DFT results

We ran PET-MAD-S 1.6 (machine-learned potential) on W4Te7S (Pm) (remark: doubtful: it includes the strain energy of another functional's geometry) and found that its energy of mixing from WTe2 and WS2 in the Pmn21 structure is 35.67 meV/atom.